crystal  symmetry  case  method  remark  result
SmCoSb2  P4/nmm, #129  (101) facet, 7.8 Å film  PBEsol+DMFT  -  largest long-lived d-shell local moment in the paramagnetic state 0.417 μB; maximum equal-time d-shell moment 1.453 μB; QP mass enhancement 1.447
Cu2CdSnSTe3  Cm, #8  P substituting for Te (site 2 of 2), 1 in 12  DFT (r2SCAN)  -  calculated electronic gap between occupied and empty levels 0.000 eV
TiV5  C2/m, #12  Zr substituting for Ti, 1 in 4  MS-PBEl  doubtful: it includes the strain energy of another functional's geometry  substitution energy E_sub 0.56 eV
Zr3TiSe8  R-3m, #166  two-dimensional structure, 1 layer  r2SCAN+D3(BJ)  -  conduction band minimum below the vacuum level 5.38 eV
Sr2NiCuP2  P-6m2  (11-20) surface, 7.9 Å film  DFT (r2SCAN)  -  average nearest-neighbor distance ⟨d_NN⟩ 2.458 angstrom; slab thickness between the outermost nuclei 6.182 angstrom; shortest interatomic distance 2.144 angstrom
MgH2OCl2  Pnma  (001) surface, 5.6 Å film  PBEsol+D3(BJ)  -  conduction band minimum below the vacuum level 1.34 eV
In6AlGaAs2Sb6  Cm, #8  -  DFT (PBEsol)  -  enthalpy of mixing ΔH_mix from the R3m end members In3GaAsSb3 and In3AlAsSb3 0.504 meV/atom
ScZnGa5  P4/mmm, #123  -  DFT (PBEsol)  -  density of electronic states g(E) within roughly 0.4 eV on either side of the Fermi level 0.353 states/eV per atom
KLi2Sb  -  (010)-cut slab, about 14 Å thick (on the ordered crystal's own axes), with Ag for the outermost Li  TM  -  calculated E_g 0.94 eV
W6Fe7  R-3m, #166  (10-11) facet, 4.0 Å film  DFT (r2SCAN)  doubtful  E_surf 3.16 J/m2
MgGa2  -  (0001) film, about 10 Å thick, with Al for the outermost Ga  DFT (PBEsol)  -  average nearest-neighbor distance ⟨d_NN⟩ 2.709 angstrom; thickness between the outermost atoms 9.803 angstrom; shortest interatomic distance between a substituted site and the remainder of the film 2.803 angstrom
La6CSb2  Fm-3m, #225  (111) facet, 11.5 Å film  hybrid DFT (HSE06)  -  work function 2.85 eV